Calculated properties

| Compound | Symmetry | Functional | Diffusion Monte Carlo correction to the cohesive energy [eV/atom] |
|---|---|---|---|
| benitoite-type BaSi4O9 | - | diffusion Monte Carlo on cohesion (with LDA's fixed nodes, against r²SCAN+rVV10) | -0.16 |
| As | #199 | diffusion Monte Carlo on cohesion (with LDA's fixed nodes, against r²SCAN+rVV10) | -0.21 |
| chalcopyrite MgSiAs2 | #122 | diffusion Monte Carlo on cohesion (with LDA's fixed nodes, against r²SCAN) | -0.02 |
| wurtzite-derived BeSiN2 | - | diffusion Monte Carlo on cohesion (with LDA's fixed nodes, against r²SCAN+rVV10) | -0.16 |
| rhombohedral YOF | #166 | diffusion Monte Carlo on cohesion (with LDA's fixed nodes, against r²SCAN) | 0.09 |
| Li4ScF7 | #2 | diffusion Monte Carlo on cohesion (with LDA's fixed nodes, against r²SCAN) | 0.04 |
| Na2Mg3F8 | #166 | diffusion Monte Carlo on cohesion (with LDA's fixed nodes, against r²SCAN) | 0.02 |
| Sr3Al2O6 | #148 | diffusion Monte Carlo on cohesion (with LDA's fixed nodes, against r²SCAN) | -0.04 |
| CaSb2F8 | #5 | diffusion Monte Carlo on cohesion (with LDA's fixed nodes, against r²SCAN+rVV10) | -0.11 |
| Ba3SiS5 | #62 | diffusion Monte Carlo on cohesion (with LDA's fixed nodes, against r²SCAN) | -0.01 |
| SiSe2 | #14 | diffusion Monte Carlo on cohesion (with LDA's fixed nodes, against r²SCAN+rVV10) | -0.14 |
| ordered MgTe0.25S0.75 | #221 | diffusion Monte Carlo on cohesion (with LDA's fixed nodes, against r²SCAN) | -0.04 |
| Rb2AsS3 | #12 | diffusion Monte Carlo on cohesion (with LDA's fixed nodes, against r²SCAN+rVV10) | -0.08 |
| ordered CaTe0.2S0.8 | #139 | diffusion Monte Carlo on cohesion (with LDA's fixed nodes, against r²SCAN) | -0.17 |
| ordered Ba0.75Sr0.25I2 | #139 | diffusion Monte Carlo on cohesion (with LDA's fixed nodes, against r²SCAN) | 0.06 |
| Ba2Ca2P2O | #139 | diffusion Monte Carlo on cohesion (with LDA's fixed nodes, against r²SCAN+rVV10) | -0.43 |
| Mg7Al22O40 | #8 | diffusion Monte Carlo on cohesion (with LDA's fixed nodes, against r²SCAN) | -0.01 |
| SrSeO3 | #11 | diffusion Monte Carlo on cohesion (with LDA's fixed nodes, against r²SCAN) | -0.08 |
| Ca5Si2N6 | #12 | diffusion Monte Carlo on cohesion (with LDA's fixed nodes, against r²SCAN) | -0.13 |
| Na6Be8O11 | #2 | diffusion Monte Carlo on cohesion (with LDA's fixed nodes, against r²SCAN) | -0.11 |
| Ni2In-type Rb2S | - | diffusion Monte Carlo on cohesion (with LDA's fixed nodes, against r²SCAN) | 0.04 |
| NaB3H8 | #31 | diffusion Monte Carlo on cohesion (with LDA's fixed nodes, against r²SCAN+rVV10) | -0.05 |
| MgCN2 | #166 | diffusion Monte Carlo on cohesion (with LDA's fixed nodes, against r²SCAN) | -0.05 |
| SrSi6N8 | Imm2 | diffusion Monte Carlo on cohesion (with LDA's fixed nodes, against r²SCAN+rVV10) | -0.09 |
| Sb2TeSe2 | #160 | diffusion Monte Carlo on cohesion (with LDA's fixed nodes, against r²SCAN+rVV10) | -0.12 |
| RbMgBO3 | #198 | diffusion Monte Carlo on cohesion (with LDA's fixed nodes, against r²SCAN) | -0.03 |
| anti-Ruddlesden–Popper Ca4As2O | - | diffusion Monte Carlo on cohesion (with LDA's fixed nodes, against r²SCAN) | -0.22 |
| Ba2Ca(PO4)2 | #12 | diffusion Monte Carlo on cohesion (with LDA's fixed nodes, against r²SCAN) | -0.11 |
| CaAl2Se2S2 | #66 | diffusion Monte Carlo on cohesion (with LDA's fixed nodes, against r²SCAN) | 0.01 |
| ilmenite NaSbO3 | #148 | diffusion Monte Carlo on cohesion (with LDA's fixed nodes, against r²SCAN) | 0.07 |
| MgBe2P2 | #164 | diffusion Monte Carlo on cohesion (with LDA's fixed nodes, against r²SCAN) | -0.25 |
| Sr3P4 | #43 | diffusion Monte Carlo on cohesion (with LDA's fixed nodes, against r²SCAN+rVV10) | -0.32 |